First-principles data

Q: What does harmonic transition-state theory on r2SCAN+rVV10//rev-vdW-DF2 give for CO* elimination from Ir(acac)(CO)2* to Ir(acac)(CO)* on Ir(211) precovered by 5.5 H per nm² (1.82 nm² cell, acac: acetylacetonate) (remark: the same calculation in rev-vdW-DF2 missed its lab check on clean surfaces' barriers; an adsorbed state may be short-lived; may be too fast, as any rise to the separated fragments isn't counted)?
A: The log10(k_1/s⁻¹), forward step, T = 200 °C is 12.6, the log10(k_1/s⁻¹), forward step, T = 300 °C is 12.6 and the log10(k_1/s⁻¹), forward step, T = 400 °C is 12.6.

Task: estimate the harmonic transition-state theory on optB88-vdW//rev-vdW-DF2 result for *HCHO → *HCO + *H on (CH3)3CN*-precovered Mo(110), 2.9 (CH3)3CN* nm⁻² (supercell area of 1.75 nm²) (remark: the same calculation in rev-vdW-DF2 missed its lab check on clean surfaces' barriers).
Answer: log10(k_1/s⁻¹), forward step, T = 200 °C 10.2, log10(k_1/s⁻¹), forward step, T = 300 °C 10.8, log10(k_1/s⁻¹), forward step, T = 400 °C 11.2 and log10 k_b (s⁻¹ per site, unit coverages) at 300 °C 6.4

Q: What does harmonic transition-state theory on optB88-vdW//rev-vdW-DF2 give for the elementary step CH3CC* + * → CH2CC* + H* on Mo5Si3(110) with Si termination (remark: the same calculation in rev-vdW-DF2 missed its lab check on barriers; the barrier may be too low, as DFT didn't follow the whole path)?
A: The log10(k_1/s⁻¹), forward step, T = 200 °C is -2.6, the log10(k_1/s⁻¹), forward step, T = 300 °C is -0.1, the log10(k_1/s⁻¹), forward step, T = 400 °C is 1.7 and the log10 k_b (s⁻¹ per site, unit coverages) at 300 °C is 3.5.

Task: estimate the harmonic transition-state theory on rev-vdW-DF2 result for the reaction cyclo[CH2CH2CHCHCHCHCHCH]* → cyclo[CH2CHCHCHCHCHCHCH]* + H* on Al/Cu-terminated η2-CuAl(001) (axes b < c < a) (remark: this method missed its lab check on barriers).
Answer: log10(k_1/s⁻¹), forward step, T = 200 °C 2.0, log10(k_1/s⁻¹), forward step, T = 300 °C 4.0, log10(k_1/s⁻¹), forward step, T = 400 °C 5.3, log10 k_b (s⁻¹ per site, unit coverages) at 300 °C 6.3 and reactive sticking coefficient at 300 °C (log10) 0.0

Task: estimate the harmonic transition-state theory on rev-vdW-DF2 result for the reaction Al(CH3)2Cl* → Al(CH3)2* + Cl* on Al-terminated θ-CuAl2(001) precovered with 8.2 Cl per nm² (supercell area of 1.46 nm²) (remark: this method missed its lab check on clean surfaces' barriers; the surface itself rearranges; the layer rearranges into a higher form than its reference, and a lower one may exist; only an estimate, as no saddle converged; may be too fast, as any rise to the separated fragments isn't counted).
Answer: log10(k_1/s⁻¹), forward step, T = 200 °C -4.5, log10(k_1/s⁻¹), forward step, T = 300 °C -2.0, log10(k_1/s⁻¹), forward step, T = 400 °C -0.2 and log10(reaction probability per collision from the gas) at 300 °C, site blocking by the layer ignored -15.4

Q: What does harmonic transition-state theory on r2SCAN+rVV10//rev-vdW-DF2 give for the reaction Ti(CH3)Cl2* → TiCl2* + CH3* on N/Ti-terminated TiN(100) (remark: the same calculation in rev-vdW-DF2 missed its lab check on barriers)?
A: The log10(k_1/s⁻¹), forward step, T = 200 °C is -0.2, the log10(k_1/s⁻¹), forward step, T = 300 °C is 2.0, the log10(k_1/s⁻¹), forward step, T = 400 °C is 3.6 and the log10 k_b (s⁻¹ per site, unit coverages) at 300 °C is 6.3.

Q: What does harmonic transition-state theory on rev-vdW-DF2 give for the elementary step CH3CH2I* → CH3CHI* + H* on the Rh(111) surface precovered by 2.5 Me-amd nm⁻² (1.57 nm² cell, Me-amd: N,N'-dimethylacetamidinate) (remark: this method missed its lab check on clean surfaces' barriers; the barrier may be too high, as the path starts above the reactants' lowest state)?
A: The log10(k_1/s⁻¹), forward step, T = 200 °C is 1.0, the log10(k_1/s⁻¹), forward step, T = 300 °C is 2.9, the log10(k_1/s⁻¹), forward step, T = 400 °C is 4.2 and the log10 k_b (s⁻¹ per site, unit coverages) at 300 °C is 8.0.

Task: estimate the harmonic transition-state theory on optB88-vdW//rev-vdW-DF2 result for SiH3N(CH3)2(ads) → N(CH3)2(ads) + SiH3(ads) on Si-terminated TiSi2(111) (C54 phase) precovered with 8.8×10¹⁴ CH3 per cm² (supercell area of 1.36 nm²) (remark: the same calculation in rev-vdW-DF2 missed its lab check on clean surfaces' barriers; the surface itself rearranges; an adsorbed state may be short-lived; it may split as it lands; the barrier may be far too high, as the path may not begin at the reactant's lowest pose; the layer rearranges into a higher form than its reference, and a lower one may exist; may include a further rebuilding of the surface; the barrier may be far too high, as the top wasn't joined to the reactant; no saddle, as the path falls straight to the products; may be too fast, as any rise to the separated fragments isn't counted).
Answer: log10(k_1/s⁻¹), forward step, T = 200 °C -16.6, log10(k_1/s⁻¹), forward step, T = 300 °C -12.1 and log10(k_1/s⁻¹), forward step, T = 400 °C -8.9

Task: estimate the harmonic transition-state theory on RPBE//rev-vdW-DF2 result for the reaction HfCp(NH)* → Hf(Cp)* + NH* on Hf/N-terminated HfN(100).
Answer: log10(k_1/s⁻¹), forward step, T = 200 °C -9.8, log10(k_1/s⁻¹), forward step, T = 300 °C -5.8, log10(k_1/s⁻¹), forward step, T = 400 °C -3.0 and log10 k_b (s⁻¹ per site, unit coverages) at 300 °C 7.0

Task: estimate the harmonic transition-state theory on r2SCAN+rVV10//rev-vdW-DF2 result for the reaction Al(dmap)(CH3)2* → Al(dmap)(CH3)* + CH3* on Al-terminated Ni2Al3(10-11) (dmap: 1-dimethylamino-2-propoxide) (remark: the same calculation in rev-vdW-DF2 missed its lab check on barriers; the saddle has no imaginary mode on a rigid slab).
Answer: log10(k_1/s⁻¹), forward step, T = 200 °C 9.0, log10(k_1/s⁻¹), forward step, T = 300 °C 9.5, log10(k_1/s⁻¹), forward step, T = 400 °C 9.9, log10 k_b (s⁻¹ per site, unit coverages) at 300 °C 2.2 and reactive sticking coefficient at 300 °C (log10) 0.0

Q: What does harmonic transition-state theory on r2SCAN+rVV10//rev-vdW-DF2 give for the Si2Cl6* → SiCl2SiCl3* + Cl* elementary reaction on Si-terminated NiSi2 ((111) facet) with an Cl precoverage of 7.8 per nm² (supercell area of 1.15 nm²) (remark: the same calculation in rev-vdW-DF2 missed its lab check on clean surfaces' barriers; the surface itself rearranges; the layer rearranges into a higher form than its reference, and a lower one may exist; the saddle is mainly another motion than the bond's breaking; may be too fast, as any rise to the separated fragments isn't counted)?
A: The log10(k_1/s⁻¹), forward step, T = 200 °C is -23.2, the log10(k_1/s⁻¹), forward step, T = 300 °C is -17.0, the log10(k_1/s⁻¹), forward step, T = 400 °C is -12.6 and the log10(reaction probability per collision from the gas) at 300 °C, site blocking by the layer ignored is -31.1.

Task: estimate the harmonic transition-state theory on RPBE//rev-vdW-DF2 result for the reaction Ru(CH2CHCH2)2(cod)* → Ru(CH2CHCH2)(CH2CCH2)(cod)* + H* on Ru(0001) precovered with 7.5 NH per nm² (1.59 nm² cell, cod: 1,5-cyclooctadiene) (remark: the layer has a lower arrangement that the search missed; may be too fast, as any rise to the separated fragments isn't counted; the reactant is unbound in this method, so this means little).
Answer: log10(k_1/s⁻¹), forward step, T = 200 °C -3.2, log10(k_1/s⁻¹), forward step, T = 300 °C -0.4 and log10(k_1/s⁻¹), forward step, T = 400 °C 1.6

Q: What does harmonic transition-state theory on optB88-vdW//rev-vdW-DF2 give for the reaction SiH2I2* → SiH2I* + I* on Si-terminated PtSi(011) (axes b < a < c) precovered with 17.7 Pt per nm² (supercell area of 1.58 nm²) (remark: the same calculation in rev-vdW-DF2 missed its lab check on clean surfaces' barriers; an adsorbed state may be short-lived; it may split as it lands; the saddle is mainly another motion than the bond's breaking; further bonds break past the saddle)?
A: The log10(k_1/s⁻¹), forward step, T = 200 °C is 10.3, the log10(k_1/s⁻¹), forward step, T = 300 °C is 10.7 and the log10(k_1/s⁻¹), forward step, T = 400 °C is 10.9.

Q: What does harmonic transition-state theory on RPBE//rev-vdW-DF2 give for the dissociation of surface-bound SiHOC(CH3)(CHC(CH3)(O)) into surface-bound acetylacetonate (acac) and SiH on Sc/Si-terminated ScSi(010) (axes c < a < b) (acac: acetylacetonate)?
A: The log10(k_1/s⁻¹), forward step, T = 200 °C is 10.2, the log10(k_1/s⁻¹), forward step, T = 300 °C is 10.7, the log10(k_1/s⁻¹), forward step, T = 400 °C is 11.1 and the log10 k_b (s⁻¹ per site, unit coverages) at 300 °C is 1.6.

Q: What does harmonic transition-state theory on optB88-vdW//rev-vdW-DF2 give for the reaction cyclo[CH2CH2CH2CHCHCH]* → chd* + H* on Al/Ru-terminated RuAl(110) (chd: 1,3-cyclohexadiene) (remark: the same calculation in rev-vdW-DF2 missed its lab check on barriers)?
A: The log10(k_1/s⁻¹), forward step, T = 200 °C is 11.3, the log10(k_1/s⁻¹), forward step, T = 300 °C is 11.6, the log10(k_1/s⁻¹), forward step, T = 400 °C is 11.8 and the log10 k_b (s⁻¹ per site, unit coverages) at 300 °C is 7.5.

Task: estimate the harmonic transition-state theory on r2SCAN+rVV10//rev-vdW-DF2 result for the reaction WOCl4* + Si* → WOCl3* + SiCl* on Si-terminated tetragonal WSi2(112) precovered with 14.5 Si per nm² (1.24 nm² cell) (remark: the same calculation in rev-vdW-DF2 missed its lab check on clean surfaces' barriers; the surface itself rearranges; the layer rearranges into a lower form than its reference; the search may have missed a lower arrangement of the layer; only an estimate, as no saddle converged).
Answer: common logarithm of the rate constant of the forward reaction in s⁻¹ per site, at 200 °C and unit coverages 1.1, common logarithm of the rate constant of the forward reaction in s⁻¹ per site, at 300 °C and unit coverages 3.3, common logarithm of the rate constant of the forward reaction in s⁻¹ per site, at 400 °C and unit coverages 4.8 and log10 k_b (s⁻¹ per site, unit coverages) at 300 °C -7.0

Task: estimate the harmonic transition-state theory on rev-vdW-DF2 result for the reaction SiH2OCH(CH3)2* → SiHOCH(CH3)2* + H* on Si/Ti-terminated Ti5Si3(0001) (remark: this method missed its lab check on barriers; the program warned about an electronic state; the barrier may be too low, as DFT didn't follow the whole path).
Answer: log10(k_1/s⁻¹), forward step, T = 200 °C 6.7, log10(k_1/s⁻¹), forward step, T = 300 °C 7.8, log10(k_1/s⁻¹), forward step, T = 400 °C 8.6 and log10 k_b (s⁻¹ per site, unit coverages) at 300 °C 0.8

Task: estimate the harmonic transition-state theory on optB88-vdW//rev-vdW-DF2 result for the reaction Co(CH3NC(CH3)NCH2)(Me-amd)* → Co(Me-amd)* + CH3NC(CH3)NCH2* on Co/Si-terminated CoSi2(110) (Me-amd: N,N'-dimethylacetamidinate) (remark: the same calculation in rev-vdW-DF2 missed its lab check on barriers).
Answer: log10(k_1/s⁻¹), forward step, T = 200 °C 10.3, log10(k_1/s⁻¹), forward step, T = 300 °C 11.1, log10(k_1/s⁻¹), forward step, T = 400 °C 11.7 and log10 k_b (s⁻¹ per site, unit coverages) at 300 °C -9.4

Q: What does harmonic transition-state theory on optB88-vdW//rev-vdW-DF2 give for the reaction H2* + I* → HI* + H* on Si-terminated ZrSi2(021) (axes c < a < b) (remark: the same calculation in rev-vdW-DF2 missed its lab check on barriers)?
A: The common logarithm of the rate constant of the forward reaction in s⁻¹ per site, at 200 °C and unit coverages is -1.5, the common logarithm of the rate constant of the forward reaction in s⁻¹ per site, at 300 °C and unit coverages is 0.9, the common logarithm of the rate constant of the forward reaction in s⁻¹ per site, at 400 °C and unit coverages is 2.6 and the log10 k_b (s⁻¹ per site, unit coverages) at 300 °C is 8.7.

Q: What does harmonic transition-state theory on RPBE//rev-vdW-DF2 give for the NiCl* + H* → Ni* + HCl* step on the Al-terminated (100) facet of NiAl (remark: freeing the products takes more than this barrier; the path's real top is probably higher; only an estimate, as no saddle converged; a reactant or product has no intact minimum)?
A: The common logarithm of the rate constant of the forward reaction in s⁻¹ per site, at 200 °C and unit coverages is -7.5, the common logarithm of the rate constant of the forward reaction in s⁻¹ per site, at 300 °C and unit coverages is -3.8 and the common logarithm of the rate constant of the forward reaction in s⁻¹ per site, at 400 °C and unit coverages is -1.1.

Q: What does harmonic transition-state theory on RPBE//rev-vdW-DF2 give for the surface reaction MoOCl4* + SiI3* → MoOCl3* + SiClI3* on an Mo/Si-terminated (110) slab of tetragonal MoSi2 (remark: close to its periodic image, so may depend on the cell's size)?
A: The common logarithm of the rate constant of the forward reaction in s⁻¹ per site, at 200 °C and unit coverages is -2.1, the common logarithm of the rate constant of the forward reaction in s⁻¹ per site, at 300 °C and unit coverages is 0.3, the common logarithm of the rate constant of the forward reaction in s⁻¹ per site, at 400 °C and unit coverages is 2.0 and the log10 k_b (s⁻¹ per site, unit coverages) at 300 °C is -0.6.

Q: What does harmonic transition-state theory on RPBE//rev-vdW-DF2 give for the reaction Ni(acac)2* → Ni(CH3C(O)CHC(CH2)O)(acac)* + H* on Ni/Si-terminated NiSi(111) precovered with 2.6 H per nm² (1.54 nm² cell, acac: acetylacetonate) (remark: may be too fast, as any rise to the separated fragments isn't counted; the reactant is unbound in this method, so this means little)?
A: The log10(k_1/s⁻¹), forward step, T = 200 °C is -3.8, the log10(k_1/s⁻¹), forward step, T = 300 °C is -1.1 and the log10(k_1/s⁻¹), forward step, T = 400 °C is 0.8.

Task: estimate the harmonic transition-state theory on rev-vdW-DF2 result for the MoBr4* + Si* → MoBr3* + SiBr* step on Si-terminated Mo3Si(110) bearing a Si precoverage of 17.7 atoms per nm² (supercell area of 1.35 nm²) (remark: this method missed its lab check on clean surfaces' barriers; the surface itself rearranges; the barrier may be too high, as the path starts above the reactants' lowest state; the search may have missed a lower arrangement of the layer; a lower path, on which other bonds change too, may exist; the barrier may be too low, as DFT didn't follow the whole path; DFT didn't follow the whole path).
Answer: common logarithm of the rate constant of the forward reaction in s⁻¹ per site, at 200 °C and unit coverages 1.4, common logarithm of the rate constant of the forward reaction in s⁻¹ per site, at 300 °C and unit coverages 3.4 and common logarithm of the rate constant of the forward reaction in s⁻¹ per site, at 400 °C and unit coverages 4.8

Q: What does harmonic transition-state theory on rev-vdW-DF2 give for the reaction N(CH3)2* → CH3NCH2* + H* on Al-terminated D023-ZrAl3(110) (remark: this method missed its lab check on barriers)?
A: The log10(k_1/s⁻¹), forward step, T = 200 °C is -1.7, the log10(k_1/s⁻¹), forward step, T = 300 °C is 1.0, the log10(k_1/s⁻¹), forward step, T = 400 °C is 2.8 and the log10 k_b (s⁻¹ per site, unit coverages) at 300 °C is 8.5.

Q: What does harmonic transition-state theory on r2SCAN+rVV10//rev-vdW-DF2 give for the reaction Si2Cl6* → 2 SiCl3* on Si-terminated TaSi2(10-12) precovered with 7.9 Cl per nm² (1.53 nm² cell) (remark: the same calculation in rev-vdW-DF2 missed its lab check on clean surfaces' barriers; the surface itself rearranges; the layer rearranges into a lower form than its reference; an adsorbed state may be short-lived; the barrier may be too high, as the path starts above the reactants' lowest state; counts from the reactant's rearranged layer; the top may be too high, as its layer is in a higher form than the reactant's; may include a further rebuilding of the surface; DFT didn't follow the whole path; may be too fast, as any rise to the separated fragments isn't counted)?
A: The log10(k_1/s⁻¹), forward step, T = 200 °C is -20.2, the log10(k_1/s⁻¹), forward step, T = 300 °C is -14.7 and the log10(k_1/s⁻¹), forward step, T = 400 °C is -10.8.

Q: What does harmonic transition-state theory on rev-vdW-DF2 give for the Nb(CH3)3Cl2* → Nb(CH2)(CH3)2Cl2* + H* elementary reaction on Si-terminated NbSi2 ((10-12) facet) with an H precoverage of 9.8 per nm² (supercell area of 1.53 nm²) (remark: this method missed its lab check on clean surfaces' barriers; the layer rearranges into a higher form than its reference, and a lower one may exist; the surface itself rearranges; may be too fast, as any rise to the separated fragments isn't counted)?
A: The log10(k_1/s⁻¹), forward step, T = 200 °C is 8.3, the log10(k_1/s⁻¹), forward step, T = 300 °C is 9.2 and the log10(k_1/s⁻¹), forward step, T = 400 °C is 9.8.